Within r²SCAN, a (0001)-oriented surface of trigonal Au1 La1 Mg1 P2 (space group No. 156) (remark: may be polar) is found to have a surface energy γ of 0.8 J/m2.
Within r²SCAN, a (100)-oriented surface of cubic Ba4 O3 (space group No. 221) (remark: on the BaO side of (100), with the saddle 0.31 eV below the gas) is found to have a r2SCAN E_act for surface dissociation of NH3 (gas-phase initial state) of 0.00 eV.
Within the study of doping limits (r²SCAN+rVV10, against HSE06's band edges), orthorhombic As1 Cu1 In2 Te2 (space group No. 44) is found to have a p-type doping limit above the VBM of 0.05 eV and an n-type Fermi-level pinning position below the conduction band edge of 0.13 eV.
rhombohedral Al1 Ge1 Po1 (space group No. 166) was studied in r²SCAN+D4, where its bulk modulus B equals 28 GPa.
KAg7Al8O16 (space group P1) was studied in r²SCANh, where its magnetic moment per atom equals 0.0 μB per atom.
monoclinic Mn3 Ni2 O8 (space group No. 12) was studied in HSE, where its theoretical Eg equals 3.0 eV.
Rb2SiF6 (space group Fm-3m) was studied in r²SCAN+rVV10, where its interband spacing to the next-higher band at the electron band edge equals 2.37 eV, its minimum splitting between the top two valence bands near the VBM equals 0.00 eV, its hole effective mass in the lightest direction equals 16.62 m₀, its mh* along the heaviest direction equals 16.62 m₀, its splitting between the spin-up and spin-down valence band maxima equals 0.00 eV and its energy separation to the next band at the valence band maximum equals 0.00 eV.
A (001)-oriented surface of orthorhombic ytterbium dichloride (YbCl2) (space group No. 61) was studied in r²SCAN, where its surface energy γ equals 0.5 J/m2.
Within r²SCAN+U, hexagonal Mg1 Mn3 Ni1 O8 (space group No. 186) is found to have a formation energy of -2.0 eV/atom.
Within r²SCAN, orthorhombic Cu1 O2 Ti4 (space group No. 63) is found to have a density of 5.69 g/cm³, a decomposition energy ΔEd (compound minus competing phases) of 50 meV per atom, an E_coh of 5.71 eV/atom and a DOS at EF of 0.55 per eV per atom.
Within HSE, monoclinic Cs2 Ge1 Se3 (space group No. 12) is found to have a theoretical smallest valence-to-conduction band separation at the same k-point of 2.79 eV.
Within r²SCAN+rVV10, a (011)-oriented surface of orthorhombic Ag3 Pd2 Y3 (space group No. 63) is found to have a surface energy γ of 1.4 J/m2.
Within PET-OMAD, anharmonic (SCPH), static frequency at 300 K, on a structure that the potential relaxed and DFT didn't, orthorhombic dicalcium germanide (Ca2Ge) (space group No. 62) (temperature: 300) is found to have a lowest static optical phonon frequency at Γ (SCPH, ML potential, 300 K) of 74 cm-1.
Within r²SCAN+rVV10, Cd2Ge2As3N (space group C2) is found to have a shear modulus μ of 33 GPa and a modulus of elasticity of 86 GPa.
La3B2N5 (space group P21/c) was studied in r²SCAN, where its magnetic moment per atom equals 0.0 μB per atom.
triclinic Ga2 K1 P1 S6 (space group No. 1) was studied in HSE, where its magnetic moment per atom equals 0.0 μB per atom.